{"formula": "Cd6S3Se4Sn", "sg": "Cm", "xc": "LDA", "density of states within about 0.4 eV of the Fermi level [states/eV per atom]": 0.083}
{"formula": "SeTeZr", "sg": "P21/m", "xc": "LDA", "density of states within about 0.4 eV of the Fermi level [states/eV per atom]": 0.229}
{"formula": "CoGe4La2Pt3", "sg": "P-4m2", "case": "antiferromagnetic order between adjacent (100) planes", "xc": "PBEsol", "density of states within about 0.4 eV of the Fermi level [states/eV per atom]": 0.615, "largest spin moment on one atom [μB]": 0.824, "energy relative to the ferromagnetic start [meV per Co atom]": 79.29}
{"formula": "AlO4Ru", "sg": "P21/c", "xc": "BEEF-vdW", "density of states within about 0.4 eV of the Fermi level [states/eV per atom]": 0.567, "spin polarisation near the Fermi level [%]": -21.28, "largest spin moment on one atom [μB]": 0.590}